Calculated properties

AlClI2* → AlI2* + Cl* on Al/Co-terminated CoAl(110) with 6.6 Cl per nm² already adsorbed, surface cell area 0.91 nm² by harmonic transition-state theory on RPBE//rev-vdW-DF2 (remark: the program warned about an electronic state; the layer rearranges into a higher form than its reference, and a lower one may exist; any barrier to entering the layer is left out; no saddle was found on the path; may be too fast, as any rise to the separated fragments isn't counted) → log10 of the unblocked reaction probability per gas-surface encounter at 300 °C (no blocking by the layer) -17.7
SiH3–Cl bond-breaking step SiH3Cl* → SiH3* + Cl* on Si-terminated t-WSi2(112) with 9.6 CO nm⁻² preadsorbed, surface cell area 1.24 nm² by harmonic transition-state theory on RPBE//rev-vdW-DF2 (remark: the layer has a lower arrangement that the search missed; the surface itself rearranges; counts from the reactant's rearranged layer; the top may be too high, as its layer is in a higher form than the reactant's; the search may have missed a lower arrangement of the layer; may include a further rebuilding of the surface; the layer is metastable) → log10 of the unblocked reaction probability per gas-surface encounter at 300 °C (no blocking by the layer) -26.9
the reaction NiCp(NO)* → Ni(cyclo[CCHCHCHCH])(NO)* + H* on Ni/Si-terminated NiSi(111) precovered with 5.2 CH3 per nm², 1.16 nm² cell by harmonic transition-state theory on RPBE//rev-vdW-DF2 (remark: the barrier may be too high, as the path starts above the reactants' lowest state; the layer rearranges into a higher form than its reference, and a lower one may exist; may be too fast, as any rise to the separated fragments isn't counted) → log10 of the unblocked reaction probability per gas-surface encounter at 300 °C (no blocking by the layer) -33.0
bond-breaking step CH3CH(CH3)OH* → CH3CH(CH2)OH* + H* on chlorine-precovered molybdenum (110), 8.0 Cl nm⁻², surface cell area 1.12 nm² by harmonic transition-state theory on r2SCAN+rVV10//rev-vdW-DF2 (remark: the same calculation in rev-vdW-DF2 missed its lab check on clean surfaces' barriers; the barrier may be too high, as the path starts above the reactants' lowest state; the layer rearranges into a higher form than its reference, and a lower one may exist; may be too fast, as any rise to the separated fragments isn't counted) → log10 of the unblocked reaction probability per gas-surface encounter at 300 °C (no blocking by the layer) -14.0
SiH3Cl* → SiH2Cl* + H* on I-precovered, Si-terminated TaSi2(10-12) (6.5 I/nm²), surface cell area 1.53 nm² by harmonic transition-state theory on rev-vdW-DF2 (remark: this method missed its lab check on clean surfaces' barriers; the barrier may be far too high, as the path may not begin at the reactant's lowest pose; the surface itself rearranges; the layer rearranges into a higher form than its reference, and a lower one may exist; the search may have missed a lower arrangement of the layer; getting through the layer probably has a higher barrier) → log10 of the unblocked reaction probability per gas-surface encounter at 300 °C (no blocking by the layer) -10.1
reaction Sc(Me-amd)Cp2* → Sc(CH3NC(CH3)NCH2)Cp2* + H* on Al/Sc-terminated Al3Sc(111) precovered with 2.0 (Cp) per nm², 2.03 nm² cell, Me-amd: N,N'-dimethylacetamidinate by harmonic transition-state theory on optB88-vdW//rev-vdW-DF2 (remark: the same calculation in rev-vdW-DF2 missed its lab check on clean surfaces' barriers; any barrier to entering the layer is left out; may be too fast, as any rise to the separated fragments isn't counted) → log10 of the unblocked reaction probability per gas-surface encounter at 300 °C (no blocking by the layer) -4.5
dissociation of adsorbed (CH3)3CNH2 into adsorbed CH3C(CH2)(CH3)NH2 and H on CH2CHCH2-precovered Ir(111) (2.9 CH2CHCH2 per nm²), surface cell area 1.03 nm² by harmonic transition-state theory on optB88-vdW//rev-vdW-DF2 (remark: the same calculation in rev-vdW-DF2 missed its lab check on clean surfaces' barriers; any barrier to entering the layer is left out; may be too fast, as any rise to the separated fragments isn't counted) → log10 of the unblocked reaction probability per gas-surface encounter at 300 °C (no blocking by the layer) -2.6
splitting of adsorbed CoH(PF3)4 into adsorbed Co(PF3)4 and one hydrogen adatom on Si-terminated CoSi2(111) with silicon predeposited at an areal density of 16.1 atoms/nm², surface cell area 1.49 nm² by harmonic transition-state theory on RPBE//rev-vdW-DF2 (remark: no saddle, and the path may rise further; may be too fast, as any rise to the separated fragments isn't counted) → common logarithm of the reaction probability per molecule striking the surface from the gas at 300 °C -11.5
the reaction HCOOH* → HCOO* + H* on Ru(0001) precovered with 1.3 hfac per nm², 1.59 nm² cell, hfac: hexafluoroacetylacetonate by harmonic transition-state theory on r2SCAN+rVV10//rev-vdW-DF2 (remark: the same calculation in rev-vdW-DF2 missed its lab check on clean surfaces' barriers; any barrier to entering the layer is left out) → log10 of the unblocked reaction probability per gas-surface encounter at 300 °C (no blocking by the layer) 0.0
CoH(PF3)4(ad) → Co(PF3)4(ad) + H(ad) on Co/Si-terminated CoSi(100) precovered with N(CH3)2 at 2.6 × 10¹⁴ cm⁻², surface cell area 1.56 nm² by harmonic transition-state theory on RPBE//rev-vdW-DF2 (remark: may be too fast, as any rise to the separated fragments isn't counted) → log10 of the unblocked reaction probability per gas-surface encounter at 300 °C (no blocking by the layer) -19.5
Ni(CO)4* → Ni(CO)3* + CO* on the (110) face of NiAl, Al/Ni-terminated, with 4.3 C2H5 nm⁻² preadsorbed, surface cell area 0.94 nm² by harmonic transition-state theory on RPBE//rev-vdW-DF2 (remark: the layer rearranges into a higher form than its reference, and a lower one may exist; any barrier to entering the layer is left out; may be too fast, as any rise to the separated fragments isn't counted) → log10 of the unblocked reaction probability per gas-surface encounter at 300 °C (no blocking by the layer) -21.6
decomposition of TiBr4* into TiBr3* and Br* over Si-terminated C54 TiSi2(111) with N(CH3)2 preadsorbed at 3.7 × 10¹⁴ cm⁻², surface cell area 1.36 nm² by harmonic transition-state theory on optB88-vdW//rev-vdW-DF2 (remark: the same calculation in rev-vdW-DF2 missed its lab check on clean surfaces' barriers; the surface itself rearranges; the layer rearranges into a higher form than its reference, and a lower one may exist; the barrier may be far too high, as the top wasn't joined to the reactant; no saddle, as the path falls straight to the products; may be too fast, as any rise to the separated fragments isn't counted) → log10 of the unblocked reaction probability per gas-surface encounter at 300 °C (no blocking by the layer) -8.3